DFT results

crystal  space group  theory  result
perovskite NaOsO₃  -  a study of an altermagnet's splitting in HSE06 (with r²SCAN's k-mesh correction)  mean altermagnetic spin-splitting energy calculated with the HSE06 hybrid functional 0.035 eV
Ba2Fe2O5  Imma  r²SCAN  cell volume per atom 14.6 Å^3/atom